Calculated properties

ZrCoIrIn in F-43m was studied in DFT-r2SCAN, where its largest sphere-integrated spin magnetisation equals 1.60 μB.

NbV2Sn in P4/mmm was studied in r²SCAN with spin–orbit coupling, where its m_orb(V) for M ∥ c equals -0.023 μB and its V orbital moment for magnetization along the a axis equals -0.022 μB.